DFT results

MnVO3(AsO4) [P1], element: Mg
functional: the filling of voids (a learned potential's choice of filling)
magnesium atoms accommodated per host formula unit: 1